r2SCAN, on the structure from r2SCAN, of the electrons alone, at long wavelengths gives La3Ti2Ge2Si2N11 (P42bc) a refractive index n (r2SCAN) of 2.441 and an optical birefringence from the r2SCAN functional of 0.021.

r2SCAN, on the structure from HSEsol, of the electrons alone, at long wavelengths gives Ag3Sn3Ge2As6 (I-43m) a refractive index n (r2SCAN) of 4.001 and an optical birefringence from the r2SCAN functional of 0.000.